Simulation summary

## FeNbRu2(110) surface (space group P4/mmm), film 11.0 angstroms in thickness
HSE results
N(E) within ~0.2 eV of EF: 0.414 states/eV per atom
spin polarization ratio near the Fermi energy: 1.57 %
largest atomic spin magnetic moment: 3.656 μB

## CsScHgF6 (space group P312), O substituting for F, 16.7% O
WC results
remark: doubtful
theoretical largest gap near EF: 2.681 eV

## CSb2Ti6 (space group P-62m), neutral interstitial antimony, supercell size: 27 atoms, reference: pure elements
HSE results
remark: doubtful: it includes the strain energy of another functional's geometry
formation enthalpy: 0.72 eV

## Al4PAsBiSb (space group Pm)
GGA-PBEsol results
volume: 25.9 Å3/atom